Simulation summary

CdAt3 (C2), Te substituting for At (site 1 of 4), 1 in 24 by r2SCAN meta-GGA → substitution energy 1.56 eV